DFT results

* Al-terminated NiAl(100) slab with F substituted at one Al site 2.9 Å below the surface, F shifts off the site during geometry optimization: r²SCAN+rVV10 on rescaled rev-vdW-DF2 geometries (remark: the same calculation in rev-vdW-DF2 missed its lab check on pure metals) solute segregation energy (zero at the corresponding site 5.7 Å deep, negative where this site is more stable) -0.96 eV